Computed values

Calculations on Ge2SeTe [P21/m] with LDA yield a reciprocal of the direction-averaged inverse hole effective mass of 0.582 mₑ. With PBEsol+D3(BJ), we obtain for MgCdCaO₃ [C2/m, #12] (remark: doubtful) a reciprocal of the direction-averaged inverse hole effective mass of 2.937 mₑ. Calculations on Ga4AlSb2As3 [Cm] with PBE+D3(BJ) (remark: doubtful: the gap is so narrow that the bands may be inverted) yield a reciprocal of the direction-averaged inverse hole effective mass of 0.060 mₑ. Calculations on Pb₃SiGe₂Cl₁₈ [R32, #155] with PBE+D3(BJ) yield a reciprocal of the direction-averaged inverse hole effective mass of 3.285 mₑ.